Simulation summary

[Stillinger-Weber (force field)] wurtzite zinc selenide (P63mc, #186), -0.75% (0001) biaxial strain: E_strained − E_unstrained = 0.880 meV atom⁻¹, average of the two in-plane principal stresses (tension taken as positive) = -0.824 GPa
[PBEsol] cubic perovskite barium titanate, -3.6% [110] uniaxial strain: E_strained − E_unstrained = 15.89 meV atom⁻¹, uniaxial normal stress (compression negative) = -11.52 GPa
[non-SCC DFTB (tight binding)] 3C-silicon carbide, +3.6% [110] uniaxial strain: E_strained − E_unstrained = 16.17 meV atom⁻¹, uniaxial normal stress (compression negative) = 12.51 GPa
[PBE] InGa2AlO6 (Cm, #8), +1% (010) biaxial strain: E_strained − E_unstrained = 1.854 meV atom⁻¹, average of the two in-plane principal stresses (tension taken as positive) = 2.807 GPa
[LDA] Sn3Ge5Se7Te (Pm, #6), [100], [010] shear strain component = +5.4%: E_strained − E_unstrained = 9.834 meV atom⁻¹, shear stress τ = 2.424 GPa
[PBEsol] ordered In0.5Ga0.5Sb (P3m1, #156), [1-100], [0001] shear strain component = +1.8%: E_strained − E_unstrained = 0.606 meV atom⁻¹, shear stress τ = 0.343 GPa
[PBE+D3(BJ)] Hf2ZrS6 (R-3, #148), +2% (0001) biaxial strain: E_strained − E_unstrained = 8.373 meV atom⁻¹, average of the two in-plane principal stresses (tension taken as positive) = 3.099 GPa
[PBE+D3(BJ)] Mg7PbSe6Te2 (Amm2), -2.4% uniaxial strain along [001]: E_strained − E_unstrained = 0.978 meV atom⁻¹, uniaxial normal stress (compression negative) = -0.363 GPa
[PET-OMAD-S (machine-learned potential)] ordered Ge2.5Si0.5N4 (Pm, #6), +1% (100) biaxial strain: E_strained − E_unstrained = 2.584 meV atom⁻¹, average of the two in-plane principal stresses (tension taken as positive) = 3.406 GPa
[PBE] GaS, sheet, +2.4% biaxial strain in its plane: E_strained − E_unstrained = 8.834 meV atom⁻¹, mean in-plane stress (σ_xx + σ_yy)/2 (negative in compression) = 2.111 N/m
[rigid-ion Morse (force field)] SnO2 (I4/m), -0.8% uniaxial strain along [001]: E_strained − E_unstrained = 0.877 meV atom⁻¹, uniaxial normal stress (compression negative) = -2.340 GPa
[PET-MAD-S 1.6 (machine-learned potential)] beta-divanadium hydride (C2/m, #12), under biaxial strain of +3% in the (001) plane, other dimensions fixed: E_strained − E_unstrained = 21.05 meV atom⁻¹, average of the two in-plane principal stresses (tension taken as positive) = 11.47 GPa
[GFN1-xTB (tight binding)] WMoS2Se2 (P3m1, #156), +2% [11-20] uniaxial strain: E_strained − E_unstrained = 3.390 meV atom⁻¹, uniaxial normal stress (compression negative) = 2.905 GPa
[PBEsol] HfZr2NbO8 (P-4m2), +3% uniaxial strain along [100]: E_strained − E_unstrained = 7.466 meV atom⁻¹, uniaxial normal stress (compression negative) = 7.562 GPa
[PET-OMat-S (machine-learned potential)] MnCoPt3Pd3 (P-4m2, #115), -1.2% [001] uniaxial strain: E_strained − E_unstrained = 0.714 meV atom⁻¹, uniaxial normal stress (compression negative) = -1.312 GPa
[MACE-MPA-0 (machine-learned potential)] FeCoTe2, ultrathin sheet, ε_biax = +2.25% in plane: E_strained − E_unstrained = 4.822 meV atom⁻¹, mean in-plane stress (σ_xx + σ_yy)/2 (negative in compression) = 0.960 N/m